Calculated properties

| compound | symmetry | case | method | remark | result |
|---|---|---|---|---|---|
| NaH | Fm-3m | (001) surface, 21.5 Å film | r2SCAN | - | distance between the film's outermost nuclei 19.22 Å; shortest distance between two atoms 2.386 Å |
| Li4RhH4 | I4/m | (001) surface, 8.0 Å film | PBEsol | - | distance between the film's outermost nuclei 6.018 Å; shortest distance between two atoms 1.699 Å |
| HoBi | Fm-3m | (001) surface, 6.3 Å film | PBEsol | doubtful | distance between the film's outermost nuclei 3.533 Å |
| Ca3H2I4 | I4/mmm | (100) surface, 4.5 Å film | r2SCAN | - | distance between the film's outermost nuclei 4.219 Å; shortest distance between two atoms 2.045 Å |
| FeCo2 | P-6m2 | (11-20) surface, 7.3 Å film | PBEsol | doubtful: the cells may differ in a second way, such as a distortion that only some of them made, so their differences needn't come from the stated change | distance between the film's outermost nuclei 6.443 Å |
| γ-AlH3 | - | (001) surface, 8.6 Å film | PBEsol | - | distance between the film's outermost nuclei 8.156 Å; shortest distance between two atoms 1.618 Å |
| monoclinic NaOH | P2_1/m | (010) surface, 5.1 Å film | PBEsol | - | distance between the film's outermost nuclei 4.612 Å; shortest distance between two atoms 0.980 Å |
| Sr2PH | P3m1 | (11-20) surface, 6.6 Å film | PBEsol | - | distance between the film's outermost nuclei 4.408 Å; shortest distance between two atoms 2.425 Å |
| InGaS2 | Pmn2_1 | (100) surface, 7.5 Å film | PBEsol | - | distance between the film's outermost nuclei 6.213 Å |
| cotunnite-type BaH2 | - | (010) surface, 10.3 Å film | PBEsol | - | distance between the film's outermost nuclei 8.806 Å; shortest distance between two atoms 2.450 Å |
| PaBr4 | I4_1/amd | (101) surface, 11.8 Å film | PBEsol | doubtful: the cells may differ in a second way, such as a distortion that only some of them made, so their differences needn't come from the stated change | distance between the film's outermost nuclei 13.73 Å |
| NbH | I4/mmm | (001) surface, 11.8 Å film | PBEsol | - | distance between the film's outermost nuclei 9.977 Å; shortest distance between two atoms 1.863 Å |
| MoSi2-type AlAu2 | I4/mmm | (001) surface, 17.5 Å film | PBEsol | doubtful | distance between the film's outermost nuclei 16.04 Å |
| CaHCl | P6_3/mmc | (11-20) surface, 5.8 Å film | PBE | - | distance between the film's outermost nuclei 4.100 Å; shortest distance between two atoms 2.105 Å |
| GaAs | R-3m | (0001) surface, 6.7 Å film | r2SCAN | doubtful | distance between the film's outermost nuclei 5.337 Å; shortest distance between two atoms 2.371 Å |
| Fe2Ni | Cmme | (110) surface, 3.5 Å film | PBEsol | doubtful: the cell's symmetry or starting geometry may have kept it from a lower structure | distance between the film's outermost nuclei 2.249 Å |
| trigonal Te | P3121 | (0001) surface, 8.0 Å film | PBEsol | - | distance between the film's outermost nuclei 5.565 Å |
| PbCaH4 | Pmn2_1 | (100) surface, 7.2 Å film | PBEsol | - | distance between the film's outermost nuclei 5.947 Å; shortest distance between two atoms 1.949 Å |
| t-HfO2 | - | (100) surface, 9.0 Å film | PBE | - | distance between the film's outermost nuclei 7.367 Å |
| CsKMnH6 | F-43m | (110) surface, 9.0 Å film | PBEsol | - | distance between the film's outermost nuclei 7.928 Å; shortest distance between two atoms 1.635 Å |
| rock-salt LiCl | Fm-3m | (001) surface, 5.1 Å film | PBEsol | - | distance between the film's outermost nuclei 2.687 Å |
| LiMgH3 | R3c | (11-20) surface, 9.9 Å film | PBE | - | distance between the film's outermost nuclei 9.494 Å; shortest distance between two atoms 1.809 Å |
| Ca2NH | P-3m1 | (10-10) surface, 12.0 Å film | PBEsol | - | distance between the film's outermost nuclei 10.40 Å; shortest distance between two atoms 2.249 Å |
| HCdOCl | P63mc | (11-20) surface, 3.7 Å film | r2SCAN | - | distance between the film's outermost nuclei 2.300 Å; shortest distance between two atoms 0.963 Å |